Within HISS, the (100) surface plane of lanthanum cobalt antimonide LaCoSb₂ (space group P4/nmm) (8.7 Å film) is found to have a density of states within about 0.2 eV of the Fermi energy of 0.236 states/eV per atom, an electron spin polarization in an energy window around EF of -2.83 % and a highest spin magnetic moment among all atomic sites of 1.933 μB.

BiAgSTe (space group P4/nmm) was studied in r2SCAN+SOC, where its density of states within about 0.2 eV of the Fermi energy equals 0.098 states/eV per atom.

Within HSE06, the Sr-Ca-Ag compound SrCaAg (space group I4mm) is found to have a density of states within about 0.2 eV of the Fermi energy of 0.692 states/eV per atom.

The (010) surface plane of Sc-Zr-In compound ScZr₄In (space group Cmmm) (21.2 Å film) was studied in r2SCAN, where its density of states within about 0.2 eV of the Fermi energy equals 1.329 states/eV per atom.

Within PBEsol, the (110) surface plane of Ag-Al compound Ag₃Al₇ (space group C2/m) (8.7 Å film) is found to have a density of states within about 0.2 eV of the Fermi energy of 0.325 states/eV per atom.

Within LDA, the (100) surface plane of Ba-Pt-In compound Ba₂Pt₂In (space group C2/c) (10.1 Å film) is found to have a density of states within about 0.2 eV of the Fermi energy of 0.539 states/eV per atom.

Within r2SCAN, the (110) surface of Ti3PN (space group Cmcm) (6.0 Å film) is found to have a density of states within about 0.2 eV of the Fermi energy of 0.826 states/eV per atom.

Within PBEsol, the (110) surface of Mg3IrAu2 (space group P4/mmm) (11.0 Å film) is found to have a density of states within about 0.2 eV of the Fermi energy of 0.432 states/eV per atom.

Within BEEF-vdW, the (010) surface plane of vanadium nickel silicide VNiSi (space group Pnma) (7.0 Å film) is found to have a density of states within about 0.2 eV of the Fermi energy of 0.775 states/eV per atom, an electron spin polarization in an energy window around EF of 21.93 % and a highest spin magnetic moment among all atomic sites of 1.425 μB.

A (111) slab of V-Ru compound VRu₃ (about 9 Å thick, with Ni for the outermost Ru) was studied in PBEsol, where its density of states within about 0.2 eV of the Fermi energy equals 1.190 states/eV per atom.

MgSc3Ru2 (space group P4/mmm) was studied in r2SCAN (remark: doubtful), where its density of states within about 0.2 eV of the Fermi energy equals 0.613 states/eV per atom.

Within r2SCAN, the (110) surface plane of Zr-Ru-Rh-Ga compound ZrRuRhGa (space group F4̄3m) (4.4 Å film) is found to have a density of states within about 0.2 eV of the Fermi energy of 0.601 states/eV per atom.

The (010) surface plane of Mg-La-Pt compound Mg₂LaPt (space group Cmcm) (5.2 Å film) was studied in r2SCAN (remark: doubtful), where its density of states within about 0.2 eV of the Fermi energy equals 0.687 states/eV per atom.

Within r2SCAN+SOC, the (110) surface plane of Hf-Pd-Ag compound HfPd₂Ag (space group P4/mmm) (12.0 Å film) is found to have a density of states within about 0.2 eV of the Fermi energy of 0.376 states/eV per atom.

Within LDA, the (001) surface plane of Ca-Ir-Zn compound Ca₄IrZn (space group C2/c) (8.2 Å film) is found to have a density of states within about 0.2 eV of the Fermi energy of 0.763 states/eV per atom.

BaSrMgPd (space group R3m) was studied in TASK, where its density of states within about 0.2 eV of the Fermi energy equals 0.587 states/eV per atom.

Within HSE06, a (010) slab of Zr-Pt-Zn-Al compound Zr₃Pt₃ZnAl₂ (about 12 Å thick ({10-10} on the underlying hexagonal axes), with Ni for the outermost Pt) is found to have a density of states within about 0.2 eV of the Fermi energy of 0.486 states/eV per atom.

Within PBEsol, the (001) surface plane of Pd-Cu-Ga compound Pd₆CuGa₅ (space group P2/m) (12.3 Å film) is found to have a density of states within about 0.2 eV of the Fermi energy of 0.418 states/eV per atom.

Within BEEF-vdW, the Y-Rh-Au compound Y₄Rh₂Au (space group R3̄m) is found to have a density of states within about 0.2 eV of the Fermi energy of 0.714 states/eV per atom.

The (110) surface plane of Ir₃Se₂Te₄ (space group C2/m) (7.7 Å film) was studied in N12, where its density of states within about 0.2 eV of the Fermi energy equals 0.584 states/eV per atom.

The (11-20) surface of TiPd2In (space group P63/mmc) (8.7 Å film) was studied in r2SCAN+SOC, where its density of states within about 0.2 eV of the Fermi energy equals 0.701 states/eV per atom.

Within LDA, the (110) surface plane of Nb-V-Ru compound NbVRu₂ (space group P4/mmm) (8.2 Å film) is found to have a density of states within about 0.2 eV of the Fermi energy of 1.101 states/eV per atom.

The (001) surface of VNiGe (space group P21/m) (20.1 Å film) was studied in r2SCAN, where its density of states within about 0.2 eV of the Fermi energy equals 0.654 states/eV per atom.

Within PBEsol, the (001) surface plane of scandium oxide Sc₄O₅ (space group I4/m) (6.5 Å film) is found to have a density of states within about 0.2 eV of the Fermi energy of 0.321 states/eV per atom.

Within LDA, the (112̄0) surface plane of SnZr₄C₂Sb (space group P6̄m2) (8.4 Å film) is found to have a density of states within about 0.2 eV of the Fermi energy of 0.490 states/eV per atom.

Within optB86b-vdW, the palladium cobalt nickel germanide PdCo₂NiGe₂ (space group P3m1) is found to have a density of states within about 0.2 eV of the Fermi energy of 0.719 states/eV per atom, an electron spin polarization in an energy window around EF of -15.43 % and a highest spin magnetic moment among all atomic sites of 0.183 μB.

The (010) surface plane of Sc₅SeS₅ (space group P1̄) (16.4 Å film) was studied in HSE12s, where its density of states within about 0.2 eV of the Fermi energy equals 0.286 states/eV per atom.

Within r2SCAN, the (110) surface plane of Nb-Ni compound Nb₃Ni₂ (space group I4/mmm) (6.8 Å film) is found to have a density of states within about 0.2 eV of the Fermi energy of 1.153 states/eV per atom.

The (112̄0) surface plane of zirconium chromium aluminum carbide ZrCrAlC (space group P6̄m2) (7.7 Å film) was studied in r2SCAN, where its density of states within about 0.2 eV of the Fermi energy equals 0.509 states/eV per atom, its electron spin polarization in an energy window around EF equals 8.92 % and its highest spin magnetic moment among all atomic sites equals 2.561 μB.

Within BLYP, the niobium selenide Nb₅Se₄ (space group I4/m) is found to have a density of states within about 0.2 eV of the Fermi energy of 0.572 states/eV per atom.

The (100) surface plane of Rh-In compound Rh₃In (space group I4/mmm) (5.9 Å film) was studied in PBEsol, where its density of states within about 0.2 eV of the Fermi energy equals 1.329 states/eV per atom.

The (0001) surface plane of Ni-Cu-Sn compound Ni₂CuSn₄ (space group R3̄m) (8.6 Å film) was studied in r2SCAN, where its density of states within about 0.2 eV of the Fermi energy equals 0.654 states/eV per atom.